Q: What does HSE give for Rb2SF4Cl2 (space group I4/m, no. 87)?
A: The theoretical smallest valence-to-conduction band gap at the same k-point is 3.094 eV and the directional harmonic mean hole mass ⟨1/mh*⟩⁻¹ is 2.198 m₀.

Task: estimate the PET-MAD-S 1.6 (machine-learned potential) result for ZrGeO4 (zirconium germanate) (space group I4_1/amd, no. 141) ((001) biaxial strain, ε = +0.5%).
Answer: ΔE vs. the undeformed cell 0.636 meV per atom and average in-plane stress (tensile positive) 1.711 GPa

Task: estimate the HSE result for Mg4PtPdGe2 (space group P-6m2, no. 187).
Answer: volume per atom 17.7 Å³ per atom

Task: estimate the r²SCAN result for Zr3RuPt2 (space group P4/mmm, no. 123).
Answer: volume per atom 18.2 Å³ per atom